Compound  Space group  Case  Functional  Remark  Result
gallium nitride  -  Pt-for-Ga substitution (Pt(Ga)), charge +1, spin 1, about Cs symmetry, nucleus: N with 3 Ga at 1.94 to 1.99 Å and 1 Pt at 2.03 Å, 2.03 Å from the atom with the most spin, mean of 2 alike  PBEsol on HSE06 geometries  the ground state is unsure  isotropic ¹⁴N hfcc 7.99 MHz; dipolar hyperfine coupling T of ¹⁴N (A∥ = A_iso + 2T) 3.83 MHz; ¹⁴N nuclear quadrupole coupling constant 1.77 MHz; integrated spin magnetization in the atom's Voronoi volume 0.229 electrons
aluminum nitride  -  Ge-C pair (Ge(Al)–C(N)), charge +1, spin 1/2, about Cs symmetry, nucleus: N with 4 Al at 1.86 to 1.91 Å, 3.15 Å from the atom with the most spin, mean of 2 alike  HSE06  -  isotropic ¹⁴N hfcc 2.07 MHz; dipolar hyperfine coupling T of ¹⁴N (A∥ = A_iso + 2T) 1.57 MHz; integrated spin magnetization in the atom's Voronoi volume 0.026 electrons; Ns↑ − Ns↓ in the atom's PAW sphere 0.001 electrons; l = 1 component of the spin population in the atom's PAW sphere 0.019 electrons
hexagonal boron nitride  -  Be-Be pair (Be(B)–Be(B)), at the measured lattice, charge 0, spin 1, about C1 symmetry, nucleus: N with 1 B at 1.42 Å and 2 Be at 1.59 to 1.60 Å, with the most spin  HSE06  -  isotropic ¹⁴N hfcc 10.1 MHz; dipolar hyperfine coupling T of ¹⁴N (A∥ = A_iso + 2T) 17.6 MHz; ¹⁴N nuclear quadrupole coupling constant 5.67 MHz; η_EFG 0.28; integrated spin magnetization in the atom's Voronoi volume 0.717 electrons; Ns↑ − Ns↓ in the atom's PAW sphere 0.017 electrons
beta-Si3N4  P63/m  Rh on Si's site, charge -2, spin 3/2, about Cs symmetry, nucleus: N with 3 Si at 1.71 to 1.74 Å, 4.53 Å from the atom with the most spin  r2SCAN on HSE06 geometries  in a test radical the isotropic part was over 25% off the all-electron value  isotropic ¹⁴N hfcc 1.55 MHz; dipolar hyperfine coupling T of ¹⁴N (A∥ = A_iso + 2T) 0.27 MHz